Simulation summary

1. chromium sesquiselenide [R-3m]: r²SCAN+rVV10 ΔE_f -0.77 eV per atom; vs observed: Cr2Se3 (γ): formation enthalpy = -246.7 kJ/mol (298 K)
2. Rb2K3PuO6 [C2/m]: DFT-r2SCAN ΔE_f -2.08 eV per atom
3. Na3Sc2AlO6 [C2/m]: DFT-r2SCAN ΔE_f -2.96 eV per atom
4. Eu2MgMoO6 [C2/m]: DFT-r2SCAN ΔE_f -2.93 eV per atom
5. CaMgNi [P-62m]: DFT-r2SCAN ΔE_f -0.06 eV per atom
6. Sc4Pd2In5 [P2/m]: DFT-r2SCAN ΔE_f -0.66 eV per atom
7. RhPtAuIn [Pmmm]: DFT-r2SCAN ΔE_f -0.28 eV per atom
8. Sr2Pt4In3Ge [P-4m2]: DFT-r2SCAN ΔE_f -0.77 eV per atom
9. Y2As4O9 [P-1]: DFT-r2SCAN ΔE_f -2.23 eV per atom
10. NiMnO(BO3) [Pc]: r²SCAN+U ΔE_f -2.05 eV per atom
11. ScNi2Al2 [P4/nmm]: DFT-r2SCAN ΔE_f -0.52 eV per atom
12. full-Heusler Fe2TiGe [Fm-3m]: DFT-r2SCAN ΔE_f -0.29 eV per atom
13. Na2PbHf2Te6 [C2/m]: r²SCAN+rVV10 ΔE_f -0.93 eV per atom
14. Sr(BF4)2 [C2/m]: DFT-r2SCAN ΔE_f -3.47 eV per atom; vs observed: Sr(BF4)2 (phase not stated): formation enthalpy = -921 kcal/mol, or -3.63 eV/atom (298 K)
15. YAg2Cl5 [C2/c]: r²SCAN+rVV10 ΔE_f -1.66 eV per atom
16. Sr2AcPaP4 [P2/m]: r²SCAN+rVV10 ΔE_f -1.48 eV per atom
17. Mg2RhBi5 [Cmcm]: r²SCAN+rVV10 ΔE_f -0.11 eV per atom
18. LaErPdTe3 [P2_1/m]: r²SCAN+rVV10 ΔE_f -1.51 eV per atom
19. Y5Mo2C7 [Cmmm]: DFT-r2SCAN ΔE_f -0.47 eV per atom
20. Ba7Nb4MoO20 [P3m1]: DFT-r2SCAN ΔE_f -3.11 eV per atom
21. CaLaNiFeO6 [Pc]: r²SCAN+U ΔE_f -2.36 eV per atom
22. SrNi2Rh [R-3m]: DFT-r2SCAN ΔE_f -0.08 eV per atom
23. NaVF3 [Pnma]: r²SCAN+U ΔE_f -3.01 eV per atom
24. Rb2PuI4Br2 [C2/m]: r²SCAN+rVV10 ΔE_f -1.56 eV per atom